Computed values

crystal, symmetry, method, remark, ΔE_mix vs. I-4 CuInSnTe4 and I-4 CuInSnSe4 [meV per atom]
CuInSnTe2Se2, P1, revM06, doubtful: it includes the strain energy of another functional's geometry, 9.712